Within LAK, substitutional Sb on the Sn site (11-fold site) in Sn<sub>4</sub>Sr (space group #15) (site fraction 1/24) is found to have a density of states within about 0.4 eV of the Fermi level of 0.435 states/eV per atom. Ta7Nb7V7C12P2 (space group P1) (close pair) was studied in SG4, where its density of states within about 0.4 eV of the Fermi level equals 0.478 states/eV per atom. A neutral La-on-Ag antisite in ZnAg<sub>2</sub>La<sub>5</sub> (space group #140) (32 atoms per supercell) was studied in AM05, where its density of states within about 0.4 eV of the Fermi level equals 1.197 states/eV per atom. The neutral C vacancy (site 2 of 5) in MoTiZr<sub>3</sub>C<sub>5</sub> (space group #8) (30 atoms per supercell) was studied in r²SCAN+D3(BJ)-ATM, where its density of states within about 0.4 eV of the Fermi level equals 0.309 states/eV per atom. Within DFT (PBEsol), Ga<sub>10</sub>NiCoSc<sub>2</sub> (space group #123) is found to have a density of states within about 0.4 eV of the Fermi level of 0.333 states/eV per atom. Ga<sub>2</sub>Cu<sub>4</sub>Y (space group #139) was studied in vdW-DF-C09, where its density of states within about 0.4 eV of the Fermi level equals 0.326 states/eV per atom. CoV<sub>5</sub> (space group #65) was studied in BEEF-vdW, where its density of states within about 0.4 eV of the Fermi level equals 1.173 states/eV per atom. Ni<sub>4</sub>Co<sub>3</sub>Ir (space group #12) was studied in r2SCAN meta-GGA, where its density of states within about 0.4 eV of the Fermi level equals 1.003 states/eV per atom, its spin polarisation near the Fermi level equals -61.62 % and its largest spin moment on one atom equals 2.002 μB.